Simulation summary

Calculations on CaYPdAu (F-43m) with r2SCAN yield a Ca 3d PDOS at E<sub>F</sub> (states/eV/Ca atom) of 0.35, an Y 4d PDOS at E<sub>F</sub> (states/eV/Y atom) of 0.90, a Pd 4d PDOS at E<sub>F</sub> (states/eV/Pd atom) of 0.15 and an Au 5d PDOS at E<sub>F</sub> (states/eV/Au atom) of 0.065.
With r2SCAN, we obtain for Sc<sub>3</sub>Ni<sub>7</sub>P<sub>4</sub> (C2/m) a Sc 3d PDOS at E<sub>F</sub> (states/eV/Sc atom) of 0.44, a Ni 3d PDOS at E<sub>F</sub> (states/eV/Ni atom) of 0.63 and a P 3p PDOS at E<sub>F</sub> (states/eV/P atom) of 0.32.
Calculations on La<sub>4</sub>BiNTe (Cmcm) with r²SCAN+rVV10 yield a Te 5p PDOS at E<sub>F</sub> (states/eV/Te atom) of 0.056.
With r2SCAN, we obtain for Y<sub>3</sub>Cu<sub>7</sub>Zn<sub>2</sub> (R-3m) an Y 4d PDOS at E<sub>F</sub> (states/eV/Y atom) of 1.06, a Cu 3d PDOS at E<sub>F</sub> (states/eV/Cu atom) of 0.12 and a Zn 3d PDOS at E<sub>F</sub> (states/eV/Zn atom) of 0.013.
Calculations on Y<sub>4</sub>Ir (I4/m) with r2SCAN yield an Y 4d PDOS at E<sub>F</sub> (states/eV/Y atom) of 0.80 and an Ir 5d PDOS at E<sub>F</sub> (states/eV/Ir atom) of 0.37.
Calculations on Cu<sub>4</sub>Au<sub>5</sub>Ga<sub>2</sub> (C2/m) with r2SCAN yield a Cu 3d PDOS at E<sub>F</sub> (states/eV/Cu atom) of 0.097, an Au 5d PDOS at E<sub>F</sub> (states/eV/Au atom) of 0.088, a Ga 4s PDOS at E<sub>F</sub> (states/eV/Ga atom) of 0.13 and a Ga 4p PDOS at E<sub>F</sub> (states/eV/Ga atom) of 0.37.
Calculations on CrFe<sub>2</sub>Ir<sub>9</sub> (P4/mmm) with r2SCAN yield a Cr 3d PDOS at E<sub>F</sub> (states/eV/Cr atom) of 0.83, a Fe 3d PDOS at E<sub>F</sub> (states/eV/Fe atom) of 0.64 and an Ir 5d PDOS at E<sub>F</sub> (states/eV/Ir atom) of 0.79.
With r2SCAN, we obtain for Mg<sub>5</sub>RhAu<sub>6</sub> (Immm) a Rh 4d PDOS at E<sub>F</sub> (states/eV/Rh atom) of 0.88 and an Au 5d PDOS at E<sub>F</sub> (states/eV/Au atom) of 0.059.
Calculations on Cr<sub>2</sub>Rh<sub>9</sub>Pd (P4/mmm) with r2SCAN yield a Cr 3d PDOS at E<sub>F</sub> (states/eV/Cr atom) of 0.71, a Rh 4d PDOS at E<sub>F</sub> (states/eV/Rh atom) of 0.89 and a Pd 4d PDOS at E<sub>F</sub> (states/eV/Pd atom) of 0.54.
Calculations on Y<sub>2</sub>CoGa<sub>3</sub> (Cm) with r2SCAN yield an Y 4d PDOS at E<sub>F</sub> (states/eV/Y atom) of 0.56, a Co 3d PDOS at E<sub>F</sub> (states/eV/Co atom) of 0.67, a Ga 4s PDOS at E<sub>F</sub> (states/eV/Ga atom) of 0.020 and a Ga 4p PDOS at E<sub>F</sub> (states/eV/Ga atom) of 0.22.
With r2SCAN, we obtain for VPt<sub>9</sub>Zn<sub>2</sub> (P4/mmm) a V 3d PDOS at E<sub>F</sub> (states/eV/V atom) of 1.25, a Pt 5d PDOS at E<sub>F</sub> (states/eV/Pt atom) of 0.81 and a Zn 3d PDOS at E<sub>F</sub> (states/eV/Zn atom) of 0.010.
Calculations on NiPtS<sub>4</sub> (C2/m) with r²SCAN+rVV10 yield a Ni 3d PDOS at E<sub>F</sub> (states/eV/Ni atom) of 0.40, a Pt 5d PDOS at E<sub>F</sub> (states/eV/Pt atom) of 0.046 and a S 3p PDOS at E<sub>F</sub> (states/eV/S atom) of 0.23.
With r2SCAN, we obtain for Mn2CoSb (Imm2) a Mn 3d PDOS at E<sub>F</sub> (states/eV/Mn atom) of 0.47, a Co 3d PDOS at E<sub>F</sub> (states/eV/Co atom) of 0.74, a Sb 5s PDOS at E<sub>F</sub> (states/eV/Sb atom) of 0.081 and a Sb 5p PDOS at E<sub>F</sub> (states/eV/Sb atom) of 0.14.
Calculations on Ta<sub>6</sub>VPd (I4/mmm) with r2SCAN yield a Ta 5d PDOS at E<sub>F</sub> (states/eV/Ta atom) of 0.58, a V 3d PDOS at E<sub>F</sub> (states/eV/V atom) of 1.23 and a Pd 4d PDOS at E<sub>F</sub> (states/eV/Pd atom) of 0.22.
With r²SCAN+rVV10, we obtain for Pd<sub>4</sub>SnSb<sub>12</sub> (Im-3) a Pd 4d PDOS at E<sub>F</sub> (states/eV/Pd atom) of 0.31, a Sn 5s PDOS at E<sub>F</sub> (states/eV/Sn atom) of 0.031, a Sn 5p PDOS at E<sub>F</sub> (states/eV/Sn atom) of 0.76, a Sb 5s PDOS at E<sub>F</sub> (states/eV/Sb atom) of 0.084 and a Sb 5p PDOS at E<sub>F</sub> (states/eV/Sb atom) of 0.38.
Calculations on La<sub>2</sub>V<sub>3</sub>Ge<sub>4</sub> (P2<sub>1</sub>/c) with r2SCAN yield a La 5d PDOS at E<sub>F</sub> (states/eV/La atom) of 0.43, a La 4f PDOS at E<sub>F</sub> (states/eV/La atom) of 0.081, a V 3d PDOS at E<sub>F</sub> (states/eV/V atom) of 0.93, a Ge 4s PDOS at E<sub>F</sub> (states/eV/Ge atom) of 0.015 and a Ge 4p PDOS at E<sub>F</sub> (states/eV/Ge atom) of 0.22.
With r2SCAN, we obtain for RhPdCuGa (F-43m) a Rh 4d PDOS at E<sub>F</sub> (states/eV/Rh atom) of 0.28, a Pd 4d PDOS at E<sub>F</sub> (states/eV/Pd atom) of 0.080, a Cu 3d PDOS at E<sub>F</sub> (states/eV/Cu atom) of 0.14, a Ga 4s PDOS at E<sub>F</sub> (states/eV/Ga atom) of 0.030 and a Ga 4p PDOS at E<sub>F</sub> (states/eV/Ga atom) of 0.14.
Calculations on Sc<sub>6</sub>AuGa<sub>3</sub> (P2<sub>1</sub>/m) with r2SCAN yield a Sc 3d PDOS at E<sub>F</sub> (states/eV/Sc atom) of 0.77, an Au 5d PDOS at E<sub>F</sub> (states/eV/Au atom) of 0.071, a Ga 4s PDOS at E<sub>F</sub> (states/eV/Ga atom) of 0.017 and a Ga 4p PDOS at E<sub>F</sub> (states/eV/Ga atom) of 0.22.
Calculations on VNi6Ge (P4/mmm) with r2SCAN yield a V 3d PDOS at E<sub>F</sub> (states/eV/V atom) of 1.50, a Ni 3d PDOS at E<sub>F</sub> (states/eV/Ni atom) of 0.50, a Ge 4s PDOS at E<sub>F</sub> (states/eV/Ge atom) of 0.009 and a Ge 4p PDOS at E<sub>F</sub> (states/eV/Ge atom) of 0.48.
With r2SCAN, we obtain for HfPd<sub>5</sub>Au<sub>6</sub> (Immm) a Hf 5d PDOS at E<sub>F</sub> (states/eV/Hf atom) of 0.62, a Pd 4d PDOS at E<sub>F</sub> (states/eV/Pd atom) of 0.32 and an Au 5d PDOS at E<sub>F</sub> (states/eV/Au atom) of 0.12.
Calculations on Li<sub>3</sub>Zn<sub>2</sub> (R-3m) with r2SCAN yield a Zn 3d PDOS at E<sub>F</sub> (states/eV/Zn atom) of 0.005.
With r2SCAN, we obtain for CeZnGe (P6<sub>3</sub>/mmc) a Ce 5d PDOS at E<sub>F</sub> (states/eV/Ce atom) of 0.35, a Ce 4f PDOS at E<sub>F</sub> (states/eV/Ce atom) of 0.36, a Zn 3d PDOS at E<sub>F</sub> (states/eV/Zn atom) of 0.006, a Ge 4s PDOS at E<sub>F</sub> (states/eV/Ge atom) of 0.003 and a Ge 4p PDOS at E<sub>F</sub> (states/eV/Ge atom) of 0.056.
Calculations on GeNb<sub>2</sub>Se<sub>6</sub> (C2/m) with r²SCAN+rVV10 yield a Ge 4s PDOS at E<sub>F</sub> (states/eV/Ge atom) of 0.28, a Ge 4p PDOS at E<sub>F</sub> (states/eV/Ge atom) of 0.31, a Nb 4d PDOS at E<sub>F</sub> (states/eV/Nb atom) of 0.41 and a Se 4p PDOS at E<sub>F</sub> (states/eV/Se atom) of 0.30.
Calculations on CaAuSi (Pnma) with r2SCAN yield a Ca 3d PDOS at E<sub>F</sub> (states/eV/Ca atom) of 0.33, an Au 5d PDOS at E<sub>F</sub> (states/eV/Au atom) of 0.13 and a Si 3p PDOS at E<sub>F</sub> (states/eV/Si atom) of 0.58.
Calculations on Y<sub>3</sub>Cu<sub>2</sub>Zn<sub>4</sub> (C2/m) with r2SCAN yield an Y 4d PDOS at E<sub>F</sub> (states/eV/Y atom) of 1.36, a Cu 3d PDOS at E<sub>F</sub> (states/eV/Cu atom) of 0.12 and a Zn 3d PDOS at E<sub>F</sub> (states/eV/Zn atom) of 0.012.
Calculations on CaPdSi<sub>2</sub> (Immm) with r2SCAN yield a Ca 3d PDOS at E<sub>F</sub> (states/eV/Ca atom) of 0.30, a Pd 4d PDOS at E<sub>F</sub> (states/eV/Pd atom) of 0.14 and a Si 3p PDOS at E<sub>F</sub> (states/eV/Si atom) of 0.32.
With r2SCAN, we obtain for Ta<sub>2</sub>Co<sub>2</sub>Rh (P4/mbm) a Ta 5d PDOS at E<sub>F</sub> (states/eV/Ta atom) of 0.63, a Co 3d PDOS at E<sub>F</sub> (states/eV/Co atom) of 0.73 and a Rh 4d PDOS at E<sub>F</sub> (states/eV/Rh atom) of 0.48.
With r2SCAN, we obtain for Y<sub>3</sub>Pt<sub>4</sub>Si<sub>4</sub> (Immm) an Y 4d PDOS at E<sub>F</sub> (states/eV/Y atom) of 0.74, a Pt 5d PDOS at E<sub>F</sub> (states/eV/Pt atom) of 0.42 and a Si 3p PDOS at E<sub>F</sub> (states/eV/Si atom) of 0.41.
Calculations on ScMnNiGe2 (I-4m2) with r2SCAN yield a Sc 3d PDOS at E<sub>F</sub> (states/eV/Sc atom) of 0.42, a Mn 3d PDOS at E<sub>F</sub> (states/eV/Mn atom) of 0.48, a Ni 3d PDOS at E<sub>F</sub> (states/eV/Ni atom) of 0.48, a Ge 4s PDOS at E<sub>F</sub> (states/eV/Ge atom) of 0.021 and a Ge 4p PDOS at E<sub>F</sub> (states/eV/Ge atom) of 0.18.
Calculations on NdRu4Sb12 (Im-3) with r2SCAN yield a Nd 5d PDOS at E<sub>F</sub> (states/eV/Nd atom) of 0.18, a Ru 4d PDOS at E<sub>F</sub> (states/eV/Ru atom) of 0.55, a Sb 5s PDOS at E<sub>F</sub> (states/eV/Sb atom) of 0.012 and a Sb 5p PDOS at E<sub>F</sub> (states/eV/Sb atom) of 0.47.
With r2SCAN, we obtain for La3Ni4In4 (Immm) a La 5d PDOS at E<sub>F</sub> (states/eV/La atom) of 0.69, a La 4f PDOS at E<sub>F</sub> (states/eV/La atom) of 0.078, a Ni 3d PDOS at E<sub>F</sub> (states/eV/Ni atom) of 0.36, an In 5s PDOS at E<sub>F</sub> (states/eV/In atom) of 0.028 and an In 5p PDOS at E<sub>F</sub> (states/eV/In atom) of 0.41.
With r²SCAN+rVV10, we obtain for La<sub>5</sub>Te<sub>7</sub> (C2/m) a La 5d PDOS at E<sub>F</sub> (states/eV/La atom) of 0.32, a La 4f PDOS at E<sub>F</sub> (states/eV/La atom) of 0.055, a Te 5s PDOS at E<sub>F</sub> (states/eV/Te atom) of 0.001 and a Te 5p PDOS at E<sub>F</sub> (states/eV/Te atom) of 0.020.